CuFeSeTe in Pmm2
functional: rev-vdW-DF2
volume: 21.0 Å³ per atom

Fe-Co-Pt-Ni compound Fe$_2$CoPt$_5$Ni$_2$ in P4mm, ε$_{biax}$ = -1% in the (100) plane
functional: EAM (force field)
volume: 12.6 Å³ per atom

Zr$_3$Co$_3$Ge$_2$Si in P$\bar{6}$
functional: PBEsol
volume: 14.8 Å³ per atom

Pb$_2$ZrTiO$_6$ (lead zirconium titanium oxide) in Pmm2
functional: LDA
volume: 13.2 Å³ per atom

ordered GaP$_{0.5}$Sb$_{0.5}$ in R3m
functional: revTPSS
volume: 24.4 Å³ per atom

VTaSe$_4$ (vanadium tantalum selenide) in Cmmm, uniaxial strain ε = -1.5% along [001]
functional: PBE
volume: 22.7 Å³ per atom

L12 Pd3Au in Pm-3m, -1% biaxial strain in the (110) plane
functional: PBEsol
volume: 15.0 Å³ per atom

Pt$_2$Ni$_2$GeSi$_3$ in Pm
functional: MS2
volume: 13.7 Å³ per atom